First-principles data

Task: estimate the DFT-PBEsol result for Mg4S3Te in Pm (remark: doubtful).
Answer: hole effective mass mh* harmonically averaged over directions 0.662 m_0

Task: estimate the optB88-vdW result for a 2D sheet of α-tin selenide in Pnma (4-layer) (remark: doubtful).
Answer: hole effective mass mh* harmonically averaged over directions 0.387 m_0

Q: What does DFT (LDA) give for a 2D sheet of ZnGa2S4 (zinc thiogallate) in R-3m (1-layer-thick film)?
A: The hole effective mass mh* harmonically averaged over directions is 0.561 m_0.

Q: What does DFT (r2SCAN) give for chalcopyrite silver gallium selenide?
A: The hole effective mass mh* harmonically averaged over directions is 0.246 m_0.